Task: estimate the r²SCAN+D3(BJ)-ATM result for the ilmenite-type zinc metastannate (10-11) surface (8.7 Å thick).
Answer: ionization energy 7.02 eV

Task: estimate the DFT-LDA result for the ordered Ga0.2Al0.8As (100) surface (I-4m2, No. 119) (4.0 Å thick).
Answer: ionization energy 5.65 eV

Q: What does DFT (PBEsol) give for the V2BaF6 (11-20) surface (P-31m, No. 162) (5.5 Å thick) (remark: not the ground state)?
A: The ionization energy is 3.23 eV.

Q: What does BEEF-vdW give for a sheet of AcTlI?
A: The ionization energy is 4.20 eV.

Q: What does SCAN give for the (001) surface of ullmannite-type IrSbSe (P213) (12.4 Å film)?
A: The ionization energy is 5.08 eV.

Task: estimate the hybrid DFT (HSE06) result for sulfur substituting for oxygen (S_O) in a sheet of Ge2O3 (1/18 substitution) (remark: doubtful).
Answer: ionization energy 6.51 eV

Q: What does DFT (r2SCAN) give for the Ba5Sb4 (001) surface (Cmce, No. 64) (13.5 Å thick)?
A: The ionization energy is 2.64 eV.

Q: What does DFT-LDA give for the SnAu2Ba2 (100) surface (Immm, No. 71) (4.8 Å thick)?
A: The ionization energy is 2.39 eV.